| compound | system | method | highest vibrational wavenumber in the harmonic approximation [cm⁻¹] |
|---|---|---|---|
| Pb(C3H3O4)(H2O)3⁺ (aq) | roughly square pyramidal, singlet, ligand bound by 2 carboxyl O, protonated at carboxyl O; ligand, in any protonation state: malonate | B3LYP-D4/C-PCM with no outer waters | 3830 |
| [Cu(C10H12N2O8)(OH)]³⁻(aq) | distorted octahedral, doublet, ligand bound by 2 amine N and 3 carboxyl O; ligand, in any protonation state: ethylenediaminetetraacetate | B3LYP-D4/C-PCM with no outer waters | 3810 |